DFT results

At the RPBE level, a (001) slab of NdCo2B2 [I4/mmm] (remark: on (001), C next to B, Co and Nd, O to B and Nd) shows a barrier to splitting gaseous CO in RPBE of 0.23 eV, a barrier to splitting adsorbed CO in RPBE of 1.61 eV, a transition-state energy for splitting CO in RPBE of 0.23 eV and an energy of CO's fragments side by side in RPBE of -2.05 eV.
At the RPBE level, a (301) slab of FeCo8 [I4/mmm] (remark: on (301), C next to Co, O to Co and Fe) shows a barrier to splitting gaseous CO in RPBE of 0.91 eV, a barrier to splitting adsorbed CO in RPBE of 2.32 eV, a transition-state energy for splitting CO in RPBE of 0.91 eV and an energy of CO's fragments side by side in RPBE of -0.54 eV.
At the RPBE level, a (0001) slab of Hf3Al3C5 [P6_3/mmc] (remark: on the Al side of (0001), with the saddle 0.32 eV below the gas) shows a barrier to splitting gaseous CO in RPBE of 0.00 eV.